| Formula | Space group | Case | Theory | Result | experiment |
|---|---|---|---|---|---|
| orthorhombic CdSnHg2Se4 (cadmium tin mercury selenide) | Pmn2_1 | (110) surface plane, 11.4 Å slab | HSE06 hybrid DFT | calculated minimum vertical band gap 1.681 eV | - |
| BaSrCdPBi | Cmc21 | - | HSE06 hybrid DFT | calculated minimum vertical band gap 0.565 eV | - |
| monoclinic ordered Sn0.5Ge0.5Se | P2_1/c | 2D slab, 1-layer slab | HISS | calculated minimum vertical band gap 2.158 eV; hole eff. mass (directional harmonic avg.) 0.230 m₀ | - |
| monoclinic KNaTl2O2 (potassium sodium thallium oxide) | Cm | (010) surface plane, 5.3 Å slab | HISS | calculated minimum vertical band gap 1.634 eV | - |
| Cs2CaF4 | I4/mmm | (001) surface, 22.1 Å film | DFT-LDA | calculated minimum vertical band gap 5.391 eV | - |
| tetragonal PbFAt | P4/nmm | 2D slab, 1-layer slab | r²SCAN+rVV10 | calculated minimum vertical band gap 2.584 eV | - |
| monoclinic Sn2PtS4Se2 | Cm | 2D slab, 1-layer slab | HSE06+D3 | calculated minimum vertical band gap 2.271 eV | - |
| tetragonal GeSi2 | I4_1/amd | (110) surface plane, H-terminated 6.9 Å slab | HSE06 hybrid DFT | calculated minimum vertical band gap 2.350 eV | - |
| hexagonal intermetallic LiBaBi | P6_3/mmc | (11-20) surface plane, 7.5 Å slab | HSE06 hybrid DFT | calculated minimum vertical band gap 0.444 eV | - |
| tetragonal ordered In0.2Ga0.8As | I-4m2 | - | HSE06 hybrid DFT | calculated minimum vertical band gap 0.965 eV | In0.2Ga0.8As (alloy, F-43m): band gap 1.13 eV (film, 300 K, direct; epitaxial single crystal on (100) GaAs, n = 1e17-1e18 cm-3, electroreflectance) |
| rhombohedral Ag6TeO6 | R-3 | (11-20) surface plane, 5.1 Å slab | HSE03 | calculated minimum vertical band gap 0.981 eV | - |
| PbVAsO6 | P312 | (11-20) surface, 5.0 Å film | HSE06 hybrid DFT | calculated minimum vertical band gap 4.124 eV | - |